DFT results

According to r²SCAN+rVV10, the reaction Ru(tmm)(CO)3 → Ru(tmm)(CO)2* + CO* (Ru(tmm)(CO)3 = tricarbonyl(trimethylenemethane)ruthenium) at a full inhibitor layer of acetic acid (bound by AcOH → C2H3O2* + ½ H2; 7.4 per nm²), less one molecule per cell, on W(110) (clean surface) (1.48 nm² cell) (remark: an unconfirmed saddle; the inhibitors move aside, over an unknown barrier) has a Bader partial charge on the reacting W atom in the transition-state structure of 0.10 e, a Bader partial charge on the reacting Ru atom in the transition-state structure of 0.75 e and a Bader partial charge on the reacting C atom in the transition-state structure of 1.10 e.